Calculated properties

At the DFT (LDA) level, Fe3Si in Fm-3m (+1.2% uniaxial strain along [001]) shows a density of states within about 0.2 eV of the Fermi energy of 1.117 states/eV per atom, an avg. Fermi velocity vF of 1.628 10⁵ m/s, a spin polarisation in the vicinity of the Fermi level of 37.68 % and a maximum atom-resolved spin moment of 2.333 μ_B. Measurements on unstrained Fe3Si (Cu2MnAl type, Fm-3m) find an ordered moment of 2.15 μB (for Fe, Fe II site).

According to DFT-HSE06, Ir3Co4 in R3m (+2% uniaxial strain along [1-100]) has a density of states within about 0.2 eV of the Fermi energy of 0.421 states/eV per atom, a spin polarisation in the vicinity of the Fermi level of -17.20 % and a maximum atom-resolved spin moment of 2.216 μ_B.

At the BLYP level, Zr2Te in P63/mmc (on the lattice of Ti2Te) shows a density of states within about 0.2 eV of the Fermi energy of 0.466 states/eV per atom.

At the TM level, Ga4BAs4Sb in R3m shows a density of states within about 0.2 eV of the Fermi energy of 0.051 states/eV per atom.

According to DFT-PBEsol, Hf4InGa in Cmmm has a density of states within about 0.2 eV of the Fermi energy of 0.430 states/eV per atom.

According to DFT (LDA), ordered SnS1.5Te0.5 in P3m1 (+3% uniaxial strain along [1-100]) has a density of states within about 0.2 eV of the Fermi energy of 0.256 states/eV per atom.

At the AM05 level, rock salt InP (-0.5% biaxial strain in the (001) plane) shows a density of states within about 0.2 eV of the Fermi energy of 0.545 states/eV per atom, an avg. Fermi velocity vF of 7.350 10⁵ m/s, a total energy per atom referenced to zero strain of 0.501 meV atom⁻¹ and an average in-plane stress (σxx + σyy)/2 (tensile > 0) of -0.906 GPa.

At the DFT-PBEsol level, Zr2PtCo in P21/m (remark: doubtful) shows a density of states within about 0.2 eV of the Fermi energy of 0.762 states/eV per atom.

According to AM05, WCu5 in Amm2 has a density of states within about 0.2 eV of the Fermi energy of 0.531 states/eV per atom.

At the rSCAN level, CaMgPd2Si2 in P-3m1 (+1% uniaxial strain along [11-20]) shows a density of states within about 0.2 eV of the Fermi energy of 0.394 states/eV per atom.

At the rMS-RPBEl level, SnGeSi in P-3m1 shows a density of states within about 0.2 eV of the Fermi energy of 0.190 states/eV per atom.

At the optB88-vdW level, TaZn7 in Fm-3m (+3% uniaxial strain along [111], other dimensions held) shows a density of states within about 0.2 eV of the Fermi energy of 0.312 states/eV per atom.